| formula | space group | functional | result |
|---|---|---|---|
| lithium magnesium germanide (LiMgGe) | Pmmn, orthorhombic | r2SCAN | mean Bader basin volume (Li) 3.7 Å³; mean Bader basin volume (Mg) 6.9 Å³; mean Bader basin volume (Ge) 41.5 Å³ |
| tin ditelluride | Pbca, orthorhombic | r2SCAN+rVV10 | mean Bader basin volume (Sn) 26.8 Å³; mean Bader basin volume (Te) 40.3 Å³ |
| K3Gd(PO4)2 | P21/m | r2SCAN | mean Bader basin volume (K) 18.0 Å³; mean Bader basin volume (Gd) 14.3 Å³; mean Bader basin volume (P) 2.8 Å³; mean Bader basin volume (O) 15.4 Å³ |
| Mg17GaAl11 intermetallic | Cm, monoclinic | r2SCAN | mean Bader basin volume (Mg) 8.3 Å³; mean Bader basin volume (Ga) 36.1 Å³; mean Bader basin volume (Al) 35.7 Å³ |
| Ca2La2RhPt2 intermetallic | C2/m, monoclinic | r2SCAN | mean Bader basin volume (Ca) 17.2 Å³; mean Bader basin volume (La) 24.4 Å³; mean Bader basin volume (Rh) 37.0 Å³; mean Bader basin volume (Pt) 37.4 Å³ |
| SrCa2MgNi | P4/mmm | r2SCAN | mean Bader basin volume (Sr) 30.5 Å³; mean Bader basin volume (Ca) 19.7 Å³; mean Bader basin volume (Mg) 22.1 Å³; mean Bader basin volume (Ni) 60.4 Å³ |
| cobalt aluminum silicide (Co3Al3Si4) | Im-3m, cubic | r2SCAN | mean Bader basin volume (Co) 18.6 Å³; mean Bader basin volume (Al) 7.1 Å³; mean Bader basin volume (Si) 13.2 Å³ |
| zirconium indium nitride (Zr3InN) | P4/mbm, tetragonal | r2SCAN | mean Bader basin volume (Zr) 16.7 Å³; mean Bader basin volume (In) 29.0 Å³; mean Bader basin volume (N) 12.6 Å³ |
| NbPd9Bi2 | P4/mmm | r2SCAN | mean Bader basin volume (Nb) 12.6 Å³; mean Bader basin volume (Pd) 16.6 Å³; mean Bader basin volume (Bi) 19.6 Å³ |
| Ag3Al5 intermetallic | C2/m, monoclinic | r2SCAN | mean Bader basin volume (Ag) 20.6 Å³; mean Bader basin volume (Al) 13.9 Å³ |
| calcium silver rhodium oxide (Ca2AgRh3O8) | R3m, rhombohedral | r2SCAN | mean Bader basin volume (Ag) 21.4 Å³; mean Bader basin volume (Ca) 12.5 Å³; mean Bader basin volume (Rh) 11.9 Å³; mean Bader basin volume (O) 12.3 Å³ |
| Cu2ZnGa intermetallic | Fm-3m, cubic | r2SCAN | mean Bader basin volume (Cu) 12.6 Å³; mean Bader basin volume (Zn) 12.0 Å³; mean Bader basin volume (Ga) 13.7 Å³ |